Calculated properties

| Crystal | System | Functional | Remark | log10 of the reactive uptake coefficient at 300 °C, excluding site blocking by the layer |
|---|---|---|---|---|
| the reaction Mo(PhEt)2* → Mo(cyclo[C(CHCH3)CHCHCHCHCH])(PhEt)* + H* on Mo(110) precovered with 0.6 PhEt per nm² | 1.75 nm² cell, PhEt: ethylbenzene | harmonic transition-state theory on RPBE//rev-vdW-DF2 | any barrier to entering the layer is left out; may be too fast, as any rise to the separated fragments isn't counted | -11.6 |
| HCOOH* → COOH* + H* on EtCp-precovered Ru(0001) (1.3 EtCp/nm²) | in-plane cell area 1.59 nm² | harmonic transition-state theory on r2SCAN+rVV10//rev-vdW-DF2 | the same calculation in rev-vdW-DF2 missed its lab check on clean surfaces' barriers; any barrier to entering the layer is left out | 0.0 |